Relaxed structures from a DFT study of these cases:
- an O vacancy with added 2 H near the interface of amorphous HfO2 on monolayer WS2
- an O vacancy near the interface of amorphous HfO2 on monolayer WS2

They can include metastable forms and reference structures, such as a clean host or a free molecule. Learned potentials proposed many of the starting structures, and made any amorphous part.

A periodic cell (H10Hf46O95S32W16, charge +4), relaxed in r2SCAN+rVV10:
199
Lattice="12.6808 0 0 0 10.9819 0 0 0 19.6542" pbc="T T T"
S 7.668 1.27 1.504
S 10.881 1.269 1.53
S 6.084 4.015 1.522
S 9.28 4.002 1.501
S 12.469 4.004 1.513
S 1.371 6.763 1.513
S 7.67 6.761 1.498
S 10.869 6.754 1.473
S 2.955 9.525 1.535
S 6.089 9.516 1.549
S 9.277 9.525 1.513
S 12.475 9.528 1.497
S 1.362 1.268 1.554
S 4.506 1.274 1.552
S 2.936 4.01 1.566
S 4.497 6.774 1.56
W 9.271 5.85 3.043
W 10.881 8.585 3.034
W 12.454 0.348 3.104
W 2.937 0.353 3.125
W 6.101 0.358 3.106
W 9.262 0.364 3.063
W 1.353 3.098 3.116
W 4.526 3.1 3.119
W 7.686 3.104 3.066
W 10.863 3.11 3.076
W 2.934 5.849 3.113
W 6.105 5.847 3.088
W 12.452 5.852 3.055
W 1.364 8.592 3.074
W 4.52 8.598 3.118
W 7.682 8.585 3.07
S 7.694 1.284 4.646
S 10.821 1.275 4.63
S 9.269 4.034 4.623
S 12.431 4.042 4.63
S 1.337 6.769 4.646
S 7.705 6.762 4.628
S 10.848 6.759 4.594
S 9.288 9.482 4.581
S 12.451 9.47 4.612
S 1.347 1.266 4.691
S 4.525 1.27 4.686
S 2.946 4.023 4.688
S 6.128 4.022 4.656
S 4.532 6.759 4.672
S 2.928 9.492 4.674
S 6.124 9.503 4.672
H 1.04 4.672 6.474
H 12.624 0.217 6.673
H 9.046 9.931 6.682
H 11.218 7.615 6.841
H 8.853 3.505 7.077
O 11.889 10.813 7.173
O 11.885 2.49 7.285
O 1.183 4.745 7.432
H 6.169 5.521 7.411
O 12.013 7.661 7.39
O 9.228 10.589 7.369
Hf 10.359 1.328 7.473
O 6.665 6.342 7.564
O 8.81 2.861 7.811
O 3.303 6.561 7.773
O 5.18 3.978 7.911
O 4.2 9.927 7.897
O 1.793 10 8
O 5.082 1.208 8.308
O 2.546 2.737 8.288
Hf 3.405 4.658 8.329
Hf 3.013 0.692 8.455
O 11.141 4.857 8.49
Hf 12.576 9.412 8.528
Hf 12.678 6.056 8.588
Hf 3.142 8.327 8.605
O 7.514 8.984 8.577
Hf 6.524 2.678 8.665
Hf 0.42 2.983 8.738
Hf 5.938 10.267 8.831
O 1.127 7.759 9.057
O 7.483 0.727 9.204
Hf 7.16 7.018 9.287
O 10.421 0.786 9.353
O 0.906 1.179 9.374
O 9.133 6.439 9.49
O 5.205 8.063 9.504
O 10.719 8.894 9.498
Hf 9.074 10.039 9.456
O 7.458 4.474 9.576
Hf 9.563 4.433 9.707
O 0.955 4.579 9.874
O 3.764 5.176 10.259
O 3.158 0.3 10.361
O 0.401 9.825 10.449
O 11.569 3.088 10.472
O 12.197 6.588 10.531
O 5.996 2.582 10.555
O 2.965 8.263 10.683
O 5.777 10.61 10.764
O 8.763 2.78 10.92
O 8.468 8.559 10.926
O 6.41 6.242 11.114
Hf 10.208 7.341 11.07
Hf 4.532 7.012 11.243
O 8.942 0.022 11.316
Hf 1.162 0.589 11.293
Hf 10.401 1.603 11.317
Hf 0.818 8.055 11.275
Hf 7.147 1.075 11.416
O 10.331 5.248 11.41
Hf 6.843 4.207 11.635
Hf 12.319 4.707 11.724
Hf 3.044 4.068 11.861
Hf 4.08 10.279 11.938
O 1.879 2.41 12.104
O 1.551 5.422 12.135
O 11.624 8.326 12.197
O 12.089 0.805 12.278
O 4.993 4.127 12.524
O 5.126 8.584 12.465
O 2.1 10.269 12.503
Hf 8.283 9.309 12.839
O 7.007 2.423 12.995
O 9.325 7.395 13.045
O 4.562 0.745 13.062
O 8.218 4.727 13.051
O 3.754 6.462 13.062
O 1.55 7.927 13.08
O 7.09 10.861 13.132
O 9.859 1.762 13.268
O 12.346 3.593 13.408
O 12.191 6.168 13.641
O 9.96 9.873 13.593
O 2.853 4.05 13.888
Hf 1.83 6.146 14.112
Hf 11.171 0.407 14.211
O 6.047 5.989 14.227
Hf 11.091 7.969 14.187
Hf 1.342 2.617 14.276
Hf 8.585 3.066 14.326
Hf 8.069 6.325 14.449
Hf 5 7.731 14.36
O 7.175 8.342 14.389
Hf 1.637 9.512 14.446
Hf 5.959 0.939 14.492
Hf 4.748 4.496 14.639
O 12.275 9.641 14.599
O 1.742 0.605 14.709
O 3.603 9.173 14.843
O 4.837 2.504 15.25
Hf 11.582 4.831 15.213
O 9.994 6.174 15.192
O 12.461 1.814 15.426
O 0.965 4.629 15.39
O 1.418 7.617 15.428
O 10.22 3.309 15.492
O 7.774 4.551 15.533
O 3.547 6.005 15.493
O 7.563 1.825 15.552
O 5.747 10.387 15.709
O 10.188 0.608 15.869
O 9.929 8.745 15.917
O 2.257 2.64 16.197
O 11.992 6.72 16.311
O 5.276 7.878 16.369
O 7.872 6.966 16.498
Hf 7.109 8.937 16.632
O 5.301 4.561 16.686
O 1.666 9.732 16.677
Hf 1.28 0.773 16.805
Hf 3.938 9.571 16.885
Hf 11.223 2.159 17.118
Hf 4.247 2.476 17.207
O 11.825 4.195 17.207
Hf 10.176 7.15 17.164
O 8.104 10.579 17.176
Hf 0.829 7.817 17.299
O 3.349 0.58 17.379
Hf 1.229 4.053 17.381
Hf 7.239 5.121 17.39
Hf 10.254 10.233 17.417
O 12.075 0.17 17.461
Hf 3.825 6.073 17.521
Hf 7.763 1.597 17.552
O 3.101 7.987 17.845
O 1.619 6.013 17.866
O 5.83 1.626 18.006
O 11.597 8.487 18.002
O 0.521 2.281 18.082
O 3.253 4.082 18.091
O 7.883 3.479 18.159
O 5.687 9.479 18.171
O 9.756 1.31 18.255
O 9.176 5.712 18.288
O 8.923 8.55 18.26
O 5.707 6.175 18.539
H 5.88 10.327 18.599
H 9.552 4.937 18.723
H 5.882 6.957 19.078
H 8.789 8.406 19.203

A periodic cell (H10Hf46O95S32W16, charge +4), relaxed in HSE06+D3(BJ):
199
Lattice="12.6808 0 0 0 10.9819 0 0 0 19.6542" pbc="T T T"
S 7.722 1.494 1.527
S 6.139 4.232 1.55
S 9.336 4.219 1.532
S 12.516 4.222 1.547
S 1.417 6.982 1.536
S 7.725 6.982 1.511
S 10.921 6.965 1.498
S 9.33 9.748 1.514
S 3 9.751 1.546
S 12.526 9.752 1.505
S 1.412 1.502 1.569
S 4.558 1.506 1.568
S 10.928 1.502 1.551
S 2.982 4.239 1.591
S 4.55 7.003 1.571
S 6.141 9.751 1.554
W 10.934 8.81 3.031
W 2.983 0.583 3.121
W 6.154 0.586 3.107
W 9.316 0.584 3.067
W 12.506 0.572 3.101
W 1.401 3.322 3.134
W 4.571 3.33 3.125
W 7.742 3.324 3.078
W 10.916 3.333 3.1
W 2.985 6.077 3.121
W 6.157 6.077 3.088
W 9.318 6.068 3.053
W 12.504 6.068 3.072
W 1.409 8.817 3.075
W 4.573 8.829 3.109
W 7.737 8.813 3.061
S 7.747 1.502 4.638
S 10.885 1.484 4.63
S 6.18 4.253 4.638
S 9.319 4.255 4.63
S 1.388 6.995 4.64
S 7.754 6.995 4.613
S 10.896 6.984 4.582
S 9.345 9.702 4.567
S 12.502 9.707 4.599
S 1.392 1.482 4.678
S 4.572 1.494 4.67
S 2.988 4.253 4.691
S 12.487 4.263 4.652
S 4.586 6.995 4.653
S 2.978 9.721 4.653
S 6.177 9.728 4.652
H 11.43 8.067 6.578
H 8.94 9.986 6.706
H 4.872 3.177 6.957
H 8.803 3.446 7.141
H 6.232 5.536 7.096
O 12.119 7.947 7.238
O 11.822 10.775 7.226
O 8.978 10.645 7.408
Hf 10.5 1.136 7.463
O 11.744 2.671 7.5
O 6.768 6.242 7.458
O 3.297 6.501 7.571
O 5.111 3.804 7.656
H 11.169 4.1 7.692
O 8.781 2.857 7.911
O 1.922 9.87 7.947
O 4.293 9.797 7.972
O 5.133 1.184 8.132
O 2.537 2.601 8.129
O 1.139 4.795 8.055
Hf 3.233 4.683 8.212
O 10.897 4.944 8.166
Hf 12.521 6.256 8.325
Hf 3.068 0.564 8.379
Hf 0.012 9.608 8.545
Hf 3.199 8.182 8.599
O 7.487 8.868 8.617
Hf 6.077 10.321 8.639
Hf 6.627 2.585 8.737
Hf 0.568 2.837 8.783
O 1.151 7.669 8.999
O 7.449 0.776 9.239
Hf 7.08 6.873 9.243
O 0.863 0.921 9.275
O 10.398 0.64 9.388
O 5.1 7.596 9.441
O 9.075 6.33 9.479
O 10.734 8.777 9.49
Hf 9.108 9.92 9.478
O 7.325 4.433 9.563
Hf 9.476 4.339 9.709
O 3.577 5.064 10.118
O 3.163 0.256 10.29
O 11.256 3.143 10.334
O 12.186 6.318 10.284
O 5.904 2.507 10.549
O 0.506 9.663 10.541
O 1.053 3.577 10.573
O 5.779 10.384 10.569
O 3 8.153 10.685
O 8.626 2.764 10.899
O 8.494 8.477 10.929
Hf 10.164 7.24 11.016
O 6.42 6.159 11.159
Hf 0.847 7.785 11.206
Hf 1.181 0.49 11.306
Hf 10.271 1.56 11.254
Hf 4.514 6.789 11.294
O 8.797 10.947 11.283
O 10.277 5.2 11.419
Hf 6.912 0.937 11.49
Hf 6.763 4.122 11.657
Hf 12.24 4.579 11.743
Hf 2.791 3.919 11.759
Hf 4.085 10.126 11.79
O 1.473 5.535 12
O 12.041 0.801 12.143
O 11.668 8.045 12.102
O 2.081 2.082 12.365
O 4.835 4.212 12.372
O 5.138 8.474 12.391
O 2.218 10.275 12.54
O 4.923 0.623 12.721
Hf 8.305 9.249 12.823
O 6.925 2.401 13.005
O 9.32 7.338 13.04
O 1.514 7.905 13.044
O 8.164 4.665 13.055
O 9.823 1.717 13.223
O 3.725 6.479 13.195
O 7.215 10.828 13.25
O 12.408 3.483 13.359
O 10.034 9.786 13.462
O 12.203 6.07 13.712
O 2.709 4.083 13.775
Hf 11.171 0.376 14.136
Hf 1.748 6.099 14.09
Hf 11.089 7.917 14.111
Hf 1.375 2.509 14.305
Hf 8.563 3.011 14.3
O 6.014 5.924 14.255
Hf 5.034 7.728 14.333
Hf 8.066 6.262 14.448
O 7.178 8.273 14.372
Hf 1.629 9.442 14.432
Hf 5.939 0.886 14.491
O 12.278 9.611 14.47
Hf 4.623 4.493 14.561
O 1.777 0.494 14.776
O 3.571 9.053 14.859
O 4.733 2.441 15.121
O 10.017 6.157 15.183
Hf 11.569 4.763 15.288
O 12.459 1.699 15.381
O 10.22 3.229 15.449
O 0.93 4.524 15.421
O 1.272 7.546 15.415
O 7.518 1.776 15.522
O 7.834 4.508 15.538
O 3.404 5.828 15.557
O 5.692 10.293 15.653
O 10.191 0.511 15.797
O 10.018 8.672 15.866
O 2.262 2.556 16.205
O 5.249 7.799 16.359
O 11.986 6.471 16.529
O 7.858 6.923 16.495
O 5.278 4.451 16.615
Hf 7.055 8.872 16.627
O 1.653 9.62 16.695
Hf 1.297 0.662 16.821
Hf 3.895 9.459 16.89
Hf 11.233 2.033 17.081
Hf 4.238 2.41 17.145
O 8.086 10.502 17.094
O 11.809 4.02 17.235
Hf 10.172 7.095 17.162
Hf 0.818 7.693 17.332
O 12.063 0.08 17.433
O 3.348 0.488 17.369
Hf 1.212 3.949 17.396
Hf 7.218 5.042 17.366
Hf 10.255 10.155 17.363
Hf 7.757 1.522 17.516
Hf 3.784 5.94 17.532
O 3.066 7.867 17.842
O 5.821 1.529 17.924
O 1.626 5.887 17.935
O 11.607 8.432 17.979
O 0.535 2.159 18.073
O 7.849 3.4 18.135
O 3.253 3.951 18.103
O 9.741 1.206 18.199
O 5.655 9.433 18.157
O 9.149 5.647 18.263
O 8.952 8.522 18.257
O 5.673 6.032 18.536
H 5.822 10.302 18.544
H 9.527 4.884 18.708
H 5.835 6.738 19.167
H 8.835 8.397 19.201

A periodic cell (H10Hf46O95S32W16, charge +4), relaxed in HSE06+D3(BJ):
199
Lattice="12.6808 0 0 0 10.9819 0 0 0 19.6542" pbc="T T T"
S 7.673 1.493 1.515
S 10.881 1.502 1.544
S 6.09 4.229 1.536
S 9.287 4.215 1.522
S 12.467 4.221 1.535
S 1.367 6.982 1.52
S 7.675 6.979 1.495
S 10.871 6.964 1.482
S 2.948 9.752 1.532
S 6.088 9.752 1.538
S 9.279 9.751 1.498
S 12.476 9.754 1.491
S 1.363 1.501 1.559
S 4.507 1.505 1.557
S 2.933 4.236 1.576
S 4.5 7.001 1.552
W 9.267 6.066 3.038
W 7.683 8.81 3.042
W 10.883 8.809 3.013
W 2.934 0.581 3.111
W 6.104 0.584 3.095
W 9.266 0.583 3.055
W 12.459 0.57 3.091
W 1.353 3.322 3.122
W 4.522 3.328 3.112
W 7.692 3.322 3.067
W 10.868 3.333 3.091
W 2.936 6.076 3.103
W 6.105 6.075 3.071
W 12.454 6.069 3.057
W 1.358 8.816 3.061
W 4.521 8.826 3.092
S 9.289 9.697 4.545
S 7.696 1.498 4.627
S 10.837 1.481 4.62
S 6.13 4.255 4.625
S 9.268 4.256 4.618
S 12.441 4.267 4.638
S 1.341 6.995 4.625
S 4.535 6.994 4.637
S 7.701 6.993 4.598
S 10.843 6.985 4.564
S 2.928 9.717 4.639
S 6.125 9.724 4.634
S 12.449 9.702 4.586
S 1.344 1.483 4.668
S 4.525 1.493 4.66
S 2.942 4.255 4.676
H 11.309 7.979 6.59
H 8.906 9.951 6.676
H 4.893 3.164 6.972
H 8.839 3.376 7.113
H 6.244 5.464 7.2
O 12.035 7.896 7.217
O 11.941 10.859 7.221
Hf 10.512 1.092 7.444
O 11.764 2.732 7.437
O 9.117 10.583 7.37
O 6.628 6.273 7.54
H 11.333 3.651 7.566
O 3.39 6.557 7.633
O 5.158 3.772 7.678
O 8.839 2.781 7.877
O 4.243 9.85 7.881
O 1.206 4.835 8.046
O 1.884 9.918 7.976
O 2.586 2.655 8.15
Hf 3.295 4.724 8.235
O 5.141 1.132 8.253
O 10.961 4.909 8.274
Hf 12.466 6.204 8.322
Hf 3.067 0.597 8.413
Hf 12.648 9.537 8.514
Hf 3.148 8.264 8.577
O 7.513 8.904 8.562
Hf 6.666 2.494 8.742
Hf 0.633 2.912 8.815
Hf 5.961 10.182 8.83
O 1.105 7.7 8.944
O 7.487 0.655 9.219
O 0.954 1.03 9.321
Hf 7.11 6.952 9.26
O 10.438 0.636 9.365
O 9.053 6.332 9.474
O 5.187 7.989 9.505
O 10.721 8.767 9.476
Hf 9.095 9.934 9.457
O 7.388 4.348 9.555
Hf 9.524 4.333 9.675
O 3.636 5.103 10.142
O 3.206 0.207 10.319
O 12.218 6.346 10.317
O 11.319 3.12 10.354
O 0.475 9.69 10.494
O 5.972 2.464 10.565
O 1.101 3.662 10.56
O 2.939 8.107 10.639
O 5.843 10.489 10.766
O 8.663 2.658 10.893
O 8.456 8.466 10.905
Hf 10.165 7.24 11.004
O 6.36 6.148 11.061
Hf 0.832 7.821 11.191
Hf 1.208 0.483 11.31
Hf 10.361 1.539 11.256
Hf 4.492 6.903 11.264
O 8.907 10.909 11.298
O 10.292 5.197 11.392
Hf 7.124 0.998 11.492
Hf 6.765 4.123 11.634
Hf 2.836 3.954 11.78
Hf 12.261 4.602 11.755
Hf 4.12 10.215 11.917
O 1.485 5.528 12.033
O 11.645 8.082 12.102
O 12.083 0.778 12.182
O 2.077 2.109 12.337
O 4.872 4.118 12.405
O 5.11 8.497 12.439
O 2.187 10.238 12.535
Hf 8.289 9.235 12.818
O 4.735 0.668 12.974
O 6.963 2.397 13.02
O 8.175 4.667 13.027
O 9.311 7.334 13.02
O 1.504 7.897 13.04
O 3.732 6.448 13.102
O 9.845 1.708 13.218
O 7.191 10.827 13.221
O 12.418 3.487 13.366
O 10.003 9.778 13.501
O 12.2 6.072 13.694
O 2.74 4.074 13.801
Hf 1.764 6.101 14.081
Hf 11.081 7.919 14.108
Hf 11.171 0.362 14.154
O 6.031 5.901 14.208
Hf 1.383 2.504 14.294
Hf 8.589 3.022 14.301
Hf 8.069 6.261 14.437
Hf 5 7.666 14.353
O 7.166 8.263 14.364
Hf 1.628 9.434 14.434
Hf 5.973 0.884 14.526
O 12.274 9.598 14.482
Hf 4.662 4.456 14.556
O 1.775 0.491 14.767
O 3.578 9.052 14.859
O 4.789 2.452 15.18
O 10.025 6.162 15.172
Hf 11.587 4.772 15.282
O 12.469 1.7 15.385
O 10.243 3.238 15.448
O 0.953 4.543 15.416
O 1.289 7.544 15.413
O 7.571 1.79 15.543
O 7.842 4.512 15.528
O 3.49 5.917 15.488
O 5.714 10.295 15.693
O 10.2 0.517 15.816
O 10.014 8.677 15.878
O 2.274 2.556 16.196
O 5.261 7.79 16.368
O 11.996 6.485 16.515
O 7.866 6.922 16.486
O 5.295 4.493 16.614
Hf 7.069 8.874 16.63
O 1.662 9.626 16.691
Hf 1.304 0.666 16.816
Hf 3.914 9.471 16.887
Hf 11.249 2.042 17.087
O 8.099 10.505 17.117
Hf 4.25 2.405 17.168
O 11.831 4.031 17.231
Hf 10.183 7.098 17.16
Hf 0.831 7.703 17.326
O 12.076 0.086 17.44
O 3.358 0.493 17.376
Hf 1.234 3.955 17.388
Hf 7.229 5.053 17.364
Hf 10.265 10.157 17.377
Hf 7.778 1.53 17.535
Hf 3.818 5.971 17.503
O 3.083 7.883 17.839
O 5.838 1.538 17.943
O 1.654 5.9 17.901
O 11.617 8.434 17.982
O 0.553 2.167 18.071
O 7.86 3.413 18.139
O 3.273 3.975 18.081
O 9.76 1.218 18.212
O 5.671 9.408 18.168
O 9.161 5.652 18.261
O 8.959 8.514 18.26
O 5.687 6.049 18.54
H 5.848 10.265 18.575
H 9.534 4.886 18.706
H 5.85 6.768 19.156
H 8.835 8.381 19.202

A periodic cell (H10Hf46O95S32W16, charge +3, net moment 1 μB), relaxed in HSE06+D3(BJ):
199
Lattice="12.6808 0 0 0 10.9819 0 0 0 19.6542" pbc="T T T"
S 7.756 1.475 1.534
S 6.174 4.215 1.543
S 9.37 4.202 1.541
S 10.948 6.949 1.508
S 1.442 6.963 1.532
S 7.76 6.966 1.52
S 3.027 9.736 1.546
S 9.358 9.734 1.525
S 12.549 9.735 1.514
S 1.436 1.482 1.569
S 4.586 1.484 1.566
S 10.958 1.482 1.565
S 3.012 4.218 1.579
S 12.543 4.205 1.552
S 4.579 6.992 1.567
S 6.174 9.733 1.555
W 10.96 8.793 3.042
W 3.01 0.567 3.123
W 6.183 0.568 3.108
W 9.347 0.568 3.083
W 12.537 0.553 3.112
W 1.433 3.304 3.132
W 4.604 3.312 3.116
W 7.771 3.307 3.081
W 10.949 3.313 3.111
W 9.349 6.049 3.065
W 3.014 6.058 3.11
W 6.182 6.058 3.082
W 12.535 6.051 3.077
W 1.438 8.797 3.074
W 4.601 8.813 3.109
W 7.763 8.796 3.071
S 7.769 1.487 4.644
S 6.206 4.241 4.635
S 9.347 4.234 4.638
S 1.426 6.976 4.639
S 4.611 6.975 4.646
S 7.771 6.97 4.624
S 10.928 6.971 4.59
S 9.368 9.684 4.577
S 12.533 9.678 4.61
S 1.426 1.47 4.683
S 4.6 1.481 4.669
S 10.921 1.467 4.652
S 3.03 4.233 4.676
S 12.525 4.247 4.656
S 3.005 9.704 4.654
S 6.199 9.712 4.654
H 9.045 10.158 6.639
H 11.381 7.379 6.779
H 4.794 2.819 7.112
H 8.938 3.351 7.161
O 11.948 10.71 7.273
H 6.351 5.392 7.411
O 12.142 7.477 7.364
O 9.171 10.769 7.372
O 12.03 2.691 7.535
Hf 10.741 1.185 7.559
O 5.236 3.558 7.558
O 3.411 6.748 7.554
O 1.674 4.79 7.667
O 4.257 9.794 7.843
H 11.282 4.057 7.856
O 8.94 2.803 7.959
O 5.923 6.012 8.006
O 1.866 9.787 8.017
Hf 3.727 4.946 8.246
O 5.128 1.064 8.265
O 10.966 4.91 8.268
Hf 3.086 0.466 8.4
Hf 12.588 9.278 8.406
Hf 1.102 2.952 8.488
O 7.505 8.901 8.47
Hf 0.173 5.89 8.573
Hf 3.187 8.269 8.686
Hf 6.664 2.439 8.758
Hf 5.936 10.138 8.866
O 1.231 7.53 9.103
O 7.463 0.615 9.229
O 1.157 1.133 9.248
O 10.449 0.663 9.437
O 3.015 3.235 9.442
O 9.004 6.328 9.383
Hf 7.097 7.003 9.354
O 10.659 8.789 9.382
Hf 9.064 10 9.387
O 7.366 4.322 9.565
O 5.244 8.108 9.602
Hf 9.47 4.313 9.716
O 0.522 4.25 9.886
O 3.676 5.572 10.133
O 3.176 0.119 10.328
O 0.384 9.713 10.344
O 12.126 6.502 10.411
O 5.911 2.458 10.554
O 11.059 3.173 10.595
O 2.998 8.26 10.799
O 8.377 8.466 10.827
O 5.78 10.531 10.799
O 8.521 2.615 10.932
Hf 10.148 7.309 10.934
O 6.435 6.21 11.123
Hf 1.145 0.49 11.198
Hf 0.779 7.939 11.213
Hf 10.289 1.512 11.324
O 8.828 10.874 11.294
Hf 2.912 3.961 11.448
O 10.185 5.311 11.374
Hf 4.537 6.974 11.364
Hf 7.067 1.007 11.507
Hf 6.753 4.115 11.614
Hf 12.139 4.661 11.699
O 1.482 5.379 11.941
Hf 4.037 10.17 11.922
O 1.786 2.289 12.03
O 11.561 8.224 12.097
O 12.028 0.741 12.179
O 4.819 4.241 12.259
O 5.207 8.577 12.507
O 2.046 10.232 12.481
Hf 8.223 9.242 12.781
O 4.586 0.636 13.036
O 6.838 2.417 13.041
O 8.143 4.642 13.028
O 9.236 7.358 12.98
O 1.445 7.859 13.034
O 3.706 6.548 13.165
O 7.136 10.844 13.234
O 9.758 1.662 13.27
O 12.282 3.523 13.348
O 9.919 9.786 13.517
O 12.131 6.088 13.583
O 2.764 3.991 13.654
Hf 1.761 6.045 13.997
Hf 11.005 7.917 14.079
Hf 11.142 0.336 14.153
Hf 1.309 2.564 14.153
O 5.975 5.918 14.183
Hf 8.514 3 14.314
Hf 8.016 6.256 14.413
Hf 5.014 7.729 14.377
O 7.154 8.273 14.4
Hf 1.578 9.423 14.399
Hf 5.891 0.859 14.518
Hf 4.604 4.441 14.501
O 12.219 9.563 14.511
O 1.684 0.519 14.659
O 3.542 9.088 14.824
O 9.963 6.149 15.123
O 4.764 2.466 15.16
Hf 11.535 4.76 15.175
O 12.415 1.737 15.34
O 0.91 4.529 15.298
O 10.17 3.247 15.442
O 1.344 7.505 15.367
O 7.773 4.509 15.516
O 3.39 5.78 15.486
O 7.505 1.767 15.553
O 5.679 10.249 15.688
O 10.158 0.515 15.81
O 9.93 8.677 15.875
O 2.235 2.572 16.099
O 11.955 6.542 16.362
O 5.203 7.766 16.387
O 7.82 6.907 16.484
O 5.25 4.489 16.599
Hf 7.044 8.866 16.65
O 1.617 9.644 16.622
Hf 1.257 0.699 16.717
Hf 3.86 9.479 16.865
Hf 11.204 2.062 17.046
Hf 4.201 2.424 17.129
O 11.802 4.068 17.145
Hf 10.149 7.088 17.119
Hf 0.799 7.7 17.245
O 8.057 10.498 17.152
O 3.306 0.505 17.306
Hf 1.197 3.96 17.29
O 12.047 0.097 17.395
Hf 7.177 5.047 17.354
Hf 10.236 10.159 17.366
Hf 7.727 1.528 17.537
Hf 3.766 5.958 17.469
O 1.588 5.897 17.842
O 3.019 7.885 17.803
O 5.779 1.546 17.923
O 11.584 8.415 17.941
O 0.514 2.19 17.999
O 7.816 3.411 18.139
O 3.208 3.97 18.054
O 9.73 1.233 18.195
O 9.134 5.645 18.238
O 5.61 9.41 18.168
O 8.933 8.496 18.258
O 5.629 6.023 18.536
H 5.789 10.267 18.572
H 9.504 4.878 18.683
H 5.774 6.73 19.169
H 8.821 8.326 19.196
